Simulation summary

With OFR2, we obtain for Ti6InSn2 [P-62m, No. 189] a formation energy from the elements of -0.2 eV per atom.

With r2SCAN, we obtain for Cs2AuSb [Cmcm, No. 63] a formation energy from the elements of -0.6 eV per atom.

With PET-OMAD-S (machine-learned potential), we obtain for InBPAs [Pmm2, No. 25] a formation energy from the elements of 0.0 eV per atom.

Calculations on Hf3TiN3 [R3m, No. 160] with OFR2 (remark: doubtful: it includes the strain energy of another functional's geometry) yield a formation energy from the elements of -1.7 eV per atom.

With rVV10, we obtain for TaNbO2I4 [Cm] a formation energy from the elements of -1.6 eV per atom.

With LDA, we obtain for SrCuYS3 [Cmcm, No. 63] (remark: doubtful: it includes the strain energy of another functional's geometry) a formation energy from the elements of -1.8 eV per atom.

With HSE06, we obtain for Sr8RuPt3 [Pm-3m] a formation energy from the elements of -0.3 eV per atom.

Calculations on CsKNb2O6 [R3m, No. 160] with MACE-MPA-0 (machine-learned potential) yield a formation energy from the elements of -2.5 eV per atom.

Calculations on Zr2Pt2S2Te5Se [Cm, No. 8] with r2SCAN (remark: doubtful: it includes the strain energy of another functional's geometry) yield a formation energy from the elements of -0.8 eV per atom.

With r2SCAN+SOC, we obtain for BeZn3STe3 [R3m, No. 160] a formation energy from the elements of -0.6 eV per atom.

With HSE06+D3(BJ), we obtain for Ti2PtS4Se2 [C2/m, No. 12] a formation energy from the elements of -1.1 eV per atom.

Calculations on V2MoIr [P4/mmm, No. 123] with r2SCAN+SOC yield a formation energy from the elements of -0.4 eV per atom.

With HSE06, we obtain for AlLaAgIn [F-43m, No. 216] (remark: doubtful: it includes the strain energy of another functional's geometry) a formation energy from the elements of -0.3 eV per atom.

Calculations on Ti2AuC [P6_3/mmc, No. 194] with PET-OMAD-S (machine-learned potential) yield a formation energy from the elements of -0.7 eV per atom.

With WC, we obtain for RbLiCdO2 [P3m1] (remark: doubtful: it includes the strain energy of another functional's geometry) a formation energy from the elements of -1.3 eV per atom.

With HSE06, we obtain for BeHgSn2As4 [I-42m] a formation energy from the elements of -0.2 eV per atom.